| formula | symmetry | case | method | remark | configurational energy (P3m1 ordering taken as zero) [meV atom⁻¹] |
|---|---|---|---|---|---|
| WSSe | P-3m1, trigonal | 10% unlike-species pairs, P-3m1 ordering | PET-OMAD-S (machine-learned potential) | doubtful: it includes the strain energy of another functional's geometry | 0.038 |
| Sn₃S₂Se₄ | P-3m1, trigonal | 17% unlike-species pairs, P-3m1 ordering | PBE+D3(BJ) | - | 0.266 |
| HfTiTaN₃ | P-3m1, trigonal | 33% unlike-species pairs, P-3m1 ordering | GGA-PBE | doubtful: it includes the strain energy of another functional's geometry | 0.452 |
| Ge₂InSbTe₅ | P-3m1, trigonal | 33% unlike-species pairs, P-3m1 ordering | GGA-PBEsol | doubtful: it includes the strain energy of another functional's geometry | 1.647 |
| AlSb₂PTe₅ | P-3m1, trigonal | 33% unlike-species pairs, P-3m1 ordering | DFT-LDA | doubtful: it includes the strain energy of another functional's geometry | -0.065 |
| ordered MoS₀.₅Se₁.₅ | P-6m2, hexagonal | - | PET-OMat-S+D3(BJ) (machine-learned potential) | - | 2.318 |
| Zn2SeTe | Pmn21 | Pm order with 50% unlike pairs | Stillinger-Weber (force field) | - | -5.727 |
| ordered Al₀.₅Ga₀.₅As | Pmn2₁, orthorhombic | - | DFT-LDA | doubtful: it includes the strain energy of another functional's geometry | 0.073 |
| PtSSe | Cm, monoclinic | ordered Cm structure | PET-OMat-S (machine-learned potential) | doubtful: it includes the strain energy of another functional's geometry | -6.399 |
| NbSSe | P-3m1 | - | PET-OMat-S (machine-learned potential) | doubtful: it includes the strain energy of another functional's geometry | 5.166 |
| ordered SnS₀.₅Se₁.₅ | P-3m1, trigonal | 25% unlike-species pairs, P-3m1 ordering | DFT-LDA | doubtful: it includes the strain energy of another functional's geometry | 0.134 |
| Mo2S3Se | P-3m1 | - | PBE0 | doubtful: it includes the strain energy of another functional's geometry | 0.577 |
| HfZrVN₃ | P-3m1, trigonal | 33% unlike-species pairs, P-3m1 ordering | GGA-PBEsol | doubtful: it includes the strain energy of another functional's geometry | 0.424 |
| VTaNbC3 | P-3m1 | P-3m1 order with 0% unlike pairs | rSCAN | doubtful: it includes the strain energy of another functional's geometry | 9.534 |